DFT-r2SCAN run on Ba3SnN (Pm-3m), Bi substituting for Sn, 1 in 8 finished: density of states within about 0.4 eV of the Fermi level = 1.091 states/eV per atom
r²SCAN+D3(BJ) run on Y₄Mg₅Ca (P4/mmm), neutral antisite yttrium on the magnesium sublattice (Y(Mg)) (site 1 of 3), 40-atom cell finished: density of states within about 0.4 eV of the Fermi level = 0.985 states/eV per atom
DFT (LDA) run on NiTa (P6₃/mmc), substitutional silver impurity at the nickel site (Ag(Ni)), 1 in 18 finished: density of states within about 0.4 eV of the Fermi level = 1.091 states/eV per atom
DFT-r2SCAN run on Sn2Si5C4Ge3 (P1) finished: density of states within about 0.4 eV of the Fermi level = 0.106 states/eV per atom